Simulation summary

Q: What does HSE06 on r2SCAN geometries give for an O atom (neighbours Ga at 1.81 Å (which has 4 O), Zn at 1.95 Å (4 O), In at 2.19 Å (6 O); H at 2.20 Å; 2.2 Å from the defect) at interstitial H (charge 0; as H on metal; nearest metals Zn at 1.7 Å, Ga at 2.1 Å, Zn at 2.8 Å, Ga at 3.2 Å and In at 3.4 Å) in a-InGaZnO4 (cooling rate 3 K/ps) (remark: a learned potential made the glass; this form is never the stable one in HSE06)?
A: The one-third of the trace of the ¹⁷O hyperfine tensor is -30.7 MHz, the smallest-magnitude principal component of the oxygen-17 hyperfine interaction is -13.3 MHz, the intermediate-magnitude principal value of the ¹⁷O hyperfine tensor is -13.4 MHz and the ¹⁷O hyperfine principal value (largest in magnitude) is -65.3 MHz.